{"formula": "fivefold site of ScF₃(100)", "case": "ligand transfer F* + BBr3 → Br* + BFBr2, which hands Br to a top Sc atom (originally bonded to 5 F), A = 1.62 nm² per surface cell", "xc": "transition-state theory on r²SCAN+rVV10", "remark": "this method missed its lab check on barriers; a higher saddle may lie on the way; a lower path may exist; the products lie above the transition state; the saddle covers only a later part of the step", "base-10 logarithm of the forward rate constant in s⁻¹ at 150 °C, with the adsorbed state as the initial state": 9.7, "base-10 logarithm of the forward rate constant in s⁻¹ at 250 °C, with the adsorbed state as the initial state": 10.3, "base-10 logarithm of the forward rate constant in s⁻¹ at 350 °C, with the adsorbed state as the initial state": 10.7}
{"formula": "alpha-Al2O3", "sg": "R-3c", "case": "Hf on Al's site next to Zr on Al's site, in its lowest form at each charge", "xc": "HSE06", "remark": "the supercell may bias an open shell's anisotropy; not checked against measurements", "minimum principal component of the elastic dipole tensor, charge state -1, Fermi level at the valence band maximum (positive for expansion) [eV]": 30.7, "middle eigenvalue of the elastic dipole tensor, charge state -1, E_F at the valence band maximum (positive for lattice expansion) [eV]": 41.6, "highest principal component of the elastic dipole tensor, P_max (charge state -1, Fermi level at the valence band maximum, positive for expansion of the host) [eV]": 53.0}
{"formula": "a-InGaZnO₄ with OH coverage of 6.9 nm⁻²", "case": "N atom (in C6H19N3OTa; bonded to 2 C and Ta, and to Ga of the surface) of the adsorbed product of the step O-Ta(NMe2)4* + H2O → O-Ta(NMe2)3(OH)* + HNMe2 (earlier: Ta(NMe2)5 binds at O-H and loses NMe2 as HNMe2), θ = 0.86 nm⁻²", "xc": "r²SCAN on r²SCAN+rVV10 geometries", "remark": "one small patch, and a learned potential made the glass; the surface is metastable, as it has a lower form; the product may have lower forms", "ground-state QTAIM charge of N [e]": -1.24, "atoms-in-molecules (AIM) charge on N with the core vacancy present and its charge counted [e]": -1.19, "adsorbate's uptake of Bader electrons in response to core ionisation (overstates the charge transfer)": 0.25}
{"formula": "bare MgO(100) modified by 2:1 F-for-O replacement (8.5/nm²)", "case": "recoil ejection of MgF from the surface, kick along the outward normal to the group MgF as a whole with ligands that it shared with its neighbours, which has 3 Mg-F, 1 Mg-O and 1 F-Mg bonds to the surface and whose Mg is outermost, 1.41 nm² cell at 0 K, one trajectory after a recoil of 9.7 eV, the departing fragment being the kicked atoms with any ligands that hung on them, less any that have broken away", "xc": "r²SCAN molecular dynamics", "restoring force on the departing fragment at 8.3 fs [eV/Å]": 3.36, "restoring force on the departing fragment at 17.18 fs [eV/Å]": 3.62, "restoring force on the departing fragment at 26.19 fs [eV/Å]": 3.41, "restoring force on the departing fragment at 37.92 fs [eV/Å]": 3.10, "restoring force on the departing fragment at 53.57 fs [eV/Å]": 2.89, "restoring force on the departing fragment at 74.62 fs [eV/Å]": -0.22}
{"formula": "amorphous In-Ga-Zn oxide (In:Ga:Zn = 2:3:1)", "case": "O atom (neighbours Ga at 1.84 Å (which has 4 O), Ga at 2.06 Å (5 O), In at 2.38 Å (6 O), In at 2.45 Å (6 O); 2.3 Å from the defect) at an O vacancy with one H 5.5 Å away (charge +1; as H on metal; the missing O was bonded to 1 In and 2 Ga; the metals nearest to the vacant site are Ga at 1.8 Å, Ga at 2.1 Å, In at 2.3 Å, Ga at 2.8 Å and Ga at 3.3 Å)", "xc": "HSE06 ΔSCF on r²SCAN geometries", "remark": "not checked against measurements; a learned potential made the glass; without the cell's charged background, about 0.2 eV higher per unit of positive charge", "oxygen 1s core-level binding energy minus its mean value in the film without defects [eV]": -0.04}
{"formula": "intermediate in the aqueous cleavage of the Si-O bond of SiF-O at a bridgehead of the cage Si(OSiH2O)3SiH (a cluster model of SiO2) by H3PO4", "case": "3 further explicit waters, etchant at 1 mol/L, associative path; at this point: adduct", "xc": "ωB97M-V/SMD//B3LYP-D4", "Wiberg bond index of the Si–O bond to the leaving group": 0.65, "intrinsic atomic orbital partial charge on the central silicon atom [e]": 1.92, "IAO charge on the leaving O [e]": -1.00}
{"formula": "monoclinic HfO₂", "sg": "P2₁/c, #14", "case": "S replacing O paired with W replacing Hf, charge -1, spin 3/2, on the O site with 3 Hf at a mean 2.08 Å, about C1 symmetry, nucleus: Hf with 6 O at 2.09 to 2.21 Å and 1 S at 2.40 Å, 4.39 Å from the atom with the most spin", "xc": "HSE06", "local spin population from Voronoi analysis [electrons]": 0.025, "atomic s spin population ρ_s (PAW sphere) [electrons]": 0.001, "site-projected net spin of p character (PAW sphere) [electrons]": 0.001, "d-orbital spin population in the atom's PAW sphere [electrons]": 0.018}
{"formula": "bare 4H-SiC(11-20)", "case": "surface Si atom (bonded to 3 C, and to S of the adsorbate; 0.1 Å below the adsorbate-free surface's top heavy atom) beside intact adsorbed EtSH, θ = 0.93 nm⁻²", "xc": "r²SCAN+rVV10", "remark": "at best metastable, as a reacted form is lower", "shortest Si–C bond [Å]": 1.80, "max. Si-C bond distance [Å]": 1.89, "Si–S(ads) bond length [Å]": 2.34}